| Compound | System | Method | Remark | Ground-state Bader charge of Mo [e] | Bader charge on core-ionised Mo, counting the hole's positive charge [e] |
|---|---|---|---|---|---|
| bare Mo(110) | surface Mo atom (bonded to 10 Mo, and to Ti of the adsorbate; level with the adsorbate-free surface's top heavy atom; one of 2 alike) beside the adsorbed product of the step Ti(NMe2)3* → Ti(NMe2)2* + NMe2* (earlier: Ti(NMe2)4 dissociates at its bond to NMe2), coverage 0.89 per nm² | r²SCAN on r²SCAN+rVV10 geometries | the product may have lower forms | -0.28 | -0.73 |